First-principles data

ordered Ge<sub>0.75</sub>Si<sub>0.25</sub>S<sub>2</sub>(11-2) slab (#9); r²SCAN+rVV10 (remark: may be polar); E<sub>surf</sub>: 0.6 J/m²
WYBaKO<sub>6</sub>(210) slab (#131); r²SCAN+rVV10; E<sub>surf</sub>: 1.3 J/m²
In<sub>3</sub>AuPt<sub>2</sub>Zr<sub>3</sub>Li<sub>2</sub>(101) slab (#119); DFT-r2SCAN (remark: may be polar); E<sub>surf</sub>: 1.6 J/m²
Ta<sub>2</sub>N (ditantalum nitride) (#162), (21-31) surface; DFT-r2SCAN; E<sub>surf</sub>: 2.8 J/m²
Hf<sub>2</sub>GaSbO<sub>8</sub>(100) slab (#71); DFT-r2SCAN; E<sub>surf</sub>: 1.1 J/m²
GaZn<sub>2</sub>Nb(041) slab (#63); DFT-r2SCAN; E<sub>surf</sub>: 1.4 J/m²
ScAlO<sub>3</sub> (scandium aluminate) (#194), (10-12) surface; DFT-r2SCAN; E<sub>surf</sub>: 1.6 J/m²
ordered In<sub>0.25</sub>Al<sub>0.75</sub>Sb(0001) slab (#156); r²SCAN+rVV10 (remark: may be polar); E<sub>surf</sub>: 0.8 J/m²
ordered In<sub>0.75</sub>Al<sub>0.25</sub>N(110) slab (#121); r²SCAN+rVV10; E<sub>surf</sub>: 1.9 J/m²
Nb12RhGe3 (Fm-3), (312) surface; DFT-r2SCAN; E<sub>surf</sub>: 2.3 J/m²
SrAs<sub>2</sub>(010) slab (#14); r²SCAN+rVV10; E<sub>surf</sub>: 0.6 J/m²
SnNb<sub>2</sub>Sc<sub>2</sub>C<sub>3</sub>(10-11) slab (#194); DFT-PBEsol; E<sub>surf</sub>: 1.9 J/m²
MnFeCoNiB4 (Pmm2), (001) surface; DFT-r2SCAN; E<sub>surf</sub>: 2.4 J/m²
W2C (Pbcn), (111) surface; DFT-r2SCAN; E<sub>surf</sub>: 2.8 J/m²
Rb2SnCl2F2 (Pnma), (010) surface; r²SCAN+rVV10; E<sub>surf</sub>: 0.2 J/m²
CoZnS<sub>2</sub>(001) slab (#122); DFT-r2SCAN (remark: may be polar); E<sub>surf</sub>: 1.0 J/m²
WRe (P4/nmm), (110) surface; DFT-r2SCAN; E<sub>surf</sub>: 3.2 J/m²
Sn<sub>6</sub>TlZn<sub>7</sub>K<sub>3</sub>Sb<sub>10</sub>(02-21) slab (#161); DFT-r2SCAN; E<sub>surf</sub>: 0.4 J/m²
Ru<sub>3</sub>ReSi<sub>4</sub>(321) slab (#229); DFT-r2SCAN; E<sub>surf</sub>: 2.2 J/m²
ZrI<sub>2</sub> (zirconium diiodide) (#166), (0001) surface; r²SCAN+rVV10; E<sub>surf</sub>: 0.1 J/m²
Mo<sub>3</sub>CsS<sub>3</sub>(10-10) slab (#176); r²SCAN+rVV10; E<sub>surf</sub>: 0.3 J/m²
SnNb<sub>2</sub>ZrH<sub>6</sub>(001) slab (#139); DFT-r2SCAN; E<sub>surf</sub>: 0.9 J/m²
In2Al3BiSb4 (R3m), (11-20) surface; r²SCAN+rVV10; E<sub>surf</sub>: 0.6 J/m²
In<sub>3</sub>S<sub>4</sub>(111) slab (#227); r²SCAN+rVV10; E<sub>surf</sub>: 0.2 J/m²
MgSi2H2Br2 (R-3m), (0001) surface; r²SCAN+rVV10; E<sub>surf</sub>: 0.1 J/m²
B<sub>2</sub>AsP(100) slab (#122); DFT-r2SCAN; E<sub>surf</sub>: 1.8 J/m²
Ti(TeO3)2 (P21/c), (011) surface; r²SCAN+rVV10; E<sub>surf</sub>: 0.6 J/m²
AlHfB<sub>4</sub>(0001) slab (#191); DFT-r2SCAN; E<sub>surf</sub>: 1.4 J/m²
Ta<sub>2</sub>Zr<sub>3</sub>Hf<sub>2</sub>ZnO<sub>16</sub>(4-11) slab (#2); DFT-r2SCAN; E<sub>surf</sub>: 1.2 J/m²
ordered W<sub>0.75</sub>Mo<sub>0.25</sub>AlB(001) slab (#25); DFT-r2SCAN; E<sub>surf</sub>: 2.1 J/m²
ordered Cd<sub>0.5</sub>Zn<sub>0.5</sub>Sb<sub>2</sub>(131) slab (#22); r²SCAN+rVV10; E<sub>surf</sub>: 0.5 J/m²
Cu<sub>3</sub>Ge<sub>2</sub>Si<sub>3</sub>P<sub>6</sub>(110) slab (#217); DFT-r2SCAN; E<sub>surf</sub>: 0.9 J/m²